Simulation summary

At the r2SCAN level, C on O's site next to interstitial H in HfO2 (space group Pca21) (charge -1, at a 4-fold site of O, C1 symmetry, atom: the defect's C, with 1 H, 4 Hf and 3 O as neighbours) shows a single-atom (Einstein) wavenumber (stiffest axis, with all other atoms held) of 1035 cm-1, a single-atom (Einstein) wavenumber (middle axis, with all other atoms held) of 724 cm-1 and a single-atom (Einstein) wavenumber (softest axis, with all other atoms held) of 592 cm-1.